compound & space group & system & functional & remark & result & lab value \\
\hline
Nb$_2$WTiC$_4$ & R3m, No. 160 & point defect $\mathrm{Ti_{W}}^{×}$, supercell size: 32 atoms, reference: pure elements & r2SCAN+SOC & doubtful: it includes the strain energy of another functional's geometry & defect formation enthalpy ΔH$_f$ -2.9 eV & - \\
Pt$_4$Pd$_3$ & Immm, No. 71 & (010)-oriented surface, t$_{film}$ = 7.8 Å & r2SCAN meta-GGA & - & DOS within ~0.2 eV of E$_F$ 1.677 states/eV per atom & - \\
In$_4$NPAs$_2$ & Pmm2, No. 25 & - & GFN1-xTB (tight binding) & - & atomic volume 24 Å³ per atom & - \\
Hf2ZrN2 & R3m & H substituting for N (next to 3 Hf and 3 Zr), 1 in 14 & PET-MAD-S 1.6 (machine-learned potential) & - & substitutional energy 3.7 eV & - \\
W$_2$Ru$_3$Co$_3$ & P$\bar{6}$m2, No. 187 & point defect $\mathrm{W_{Co}}^{×}$, periodic cell with 24 atoms & HSE06 hybrid DFT & - & DOS within ~0.4 eV of E$_F$ 0.541 states/eV per atom & - \\
manganese tetraphosphide & Cc, No. 9 & - & DD-r2SCANH & - & computed largest gap near E$_F$ 1.170 eV; computed gap between the highest occupied and lowest unoccupied levels 1.170 eV & MnP4 (monoclinic 8-layer (8L), C2/c): band gap = 0.28 eV (single crystal, thermal gap, twice the resistivity activation energy, resistivity vs temperature) \\
NaMgSb & P4/nmm, No. 129 & (001)-oriented surface, t$_{film}$ = 7.6 Å & DFT (PBEsol) & - & valence band maximum below the vacuum level 3.2 eV & - \\
Hf$_5$Te$_4$ & I4/m, No. 87 & point defect $\mathrm{Pt_{Hf}}$ (12-fold site), Pt doping level: 10% & SCAN & - & DOS within ~0.4 eV of E$_F$ 0.541 states/eV per atom & - \\
CaAu$_2$In & Fm$\bar{3}$m, No. 225 & point defect $\mathrm{Ca_{Au}}^{×}$, periodic cell with 32 atoms & r2SCAN+SOC & - & DOS within ~0.4 eV of E$_F$ 0.384 states/eV per atom & - \\
Mg2Cd2S3Te & P3m1 & (11-20) surface, 8.4 Å film & DFT (PBEsol) & - & valence band maximum below the vacuum level 5.6 eV & - \\
Ca2PtO4 & Pbam & neutral O vacancy (next to 4 Ca and 1 Pt), 28-atom cell, from the pure elements & HSE06 hybrid DFT & - & defect formation enthalpy ΔH$_f$ 3.6 eV & - \\
BaCu$_3$O$_4$ & Cmmm, No. 65 & - & r2SCAN+D4 & - & largest single-site spin moment (m$_{max}$) 0.567 μ_B & - \\
RuRh2Pd & P4/mmm & Co substituting for Ru, 1 in 8 & HSE06 hybrid DFT & doubtful: the cells may be in different spin or electronic states, so their differences needn't come from the stated change & DOS within ~0.4 eV of E$_F$ 0.772 states/eV per atom & - \\
V$_5$W$_4$Cr & P4/mmm, No. 123 & - & HSE06 hybrid DFT & - & computed E$_{gap}$ 0.0 eV & - \\
Pd12Zn3Bi & P4/mmm & neutral Zn vacancy (site 1 of 2), 32-atom cell, from the pure elements & DFT (PBEsol) & - & defect formation enthalpy ΔH$_f$ 2.6 eV & - \\
Zr$_5$AgIn$_3$ & P6$_3$/mcm, No. 193 & point defect $\mathrm{Va_{Zr}}^{×}$ (14-fold site), supercell size: 36 atoms, reference: pure elements & r2SCAN meta-GGA & - & defect formation enthalpy ΔH$_f$ 2.5 eV & - \\
Sr$_5$AgO$_6$ & C2/m, No. 12 & (010)-oriented surface, t$_{film}$ = 5.3 Å & r2SCAN+D4 & - & DOS within ~0.2 eV of E$_F$ 0.309 states/eV per atom & - \\
Hf$_4$NiSn & P4/mcc, No. 124 & point defect $\mathrm{Ge_{Sn}}$, on 1 of 4 sublattice sites & rev-vdW-DF2 & - & DOS within ~0.4 eV of E$_F$ 1.048 states/eV per atom & - \\
In$_3$Ga$_3$Al$_2$N$_8$ & Pm, No. 6 & point defect $\mathrm{Va_{N}}^{×}$ (site 2 of 8), supercell size: 32 atoms, reference: pure elements & PET-OMat-S (machine-learned potential) & - & defect formation enthalpy ΔH$_f$ 2.5 eV & - \\
In$_3$GaTeSe$_3$ & Pm, No. 6 & two-dimensional crystal, N = 2 layers & HSE06+D3(BJ) & - & m$_e$* 0.16 m_e & - \\
Ta4NbC4 & I4/m & - & PET-OMat-S (machine-learned potential) & without LO-TO splitting & highest Γ-point phonon frequency 704 cm-1 & - \\
K$_8$Na$_3$LiP$_4$ & Imm2, No. 44 & - & r2SCAN meta-GGA & - & atomic volume 30 Å³ per atom & - \\
VIr$_3$ & P6$_3$/mmc, No. 194 & (0001)-oriented surface, t$_{film}$ = 8.6 Å & MS-B86bl & - & work function 5.4 eV & - \\
MgTi4O8 & I-4m2 & neutral O vacancy (3-fold site), 26-atom cell & vdW-DF2 & doubtful: the average over energy may be far from the value at the Fermi level itself, and can even change the other way & DOS within ~0.4 eV of E$_F$ 0.430 states/eV per atom & - \\
LaScPd$_2$ & P4/mmm, No. 123 & - & DFT (PBEsol) & without LO-TO splitting & highest Γ-point phonon frequency 218 cm-1 & - \\
Ag$_4$Al$_3$ & R3m, No. 160 & point defect $\mathrm{Ag_{i}}^{×}$, periodic cell with 28 atoms & DFT-LDA & doubtful & DOS within ~0.4 eV of E$_F$ 0.255 states/eV per atom & - \\
CaCoC2O6 & R-3 & neutral Ca-on-Co antisite, 40-atom cell, from the pure elements & r2SCAN+rVV10 & - & defect formation enthalpy ΔH$_f$ -4.7 eV & - \\
HfTaGe & P4/nmm, No. 129 & (001)-oriented surface, t$_{film}$ = 22.2 Å & DFT (PBEsol) & - & DOS within ~0.2 eV of E$_F$ 0.766 states/eV per atom & - \\
Sr$_3$ZnIn & Cmcm, No. 63 & - & PET-OMat-S (machine-learned potential) & - & E$_{form}$ -0.3 eV/atom & - \\
Ta$_2$MoAlN$_2$ & P2$_1$/m, No. 11 & point defect $\mathrm{Zr_{Ta}}$ (site 1 of 2), on 1 of 8 sublattice sites & DFT (PBEsol) & - & substitutional energy -1.4 eV & - \\
RbNa$_4$I$_5$ & C2/m, No. 12 & (010)-oriented surface, t$_{film}$ = 6.9 Å & HSE03 & - & computed E$_{gap}$ 3.7 eV & - \\
Pb2AuI7 & P-1 & (100) surface, 12.9 Å film & HSE06 hybrid DFT & - & surface energy 0.0 J m⁻² & - \\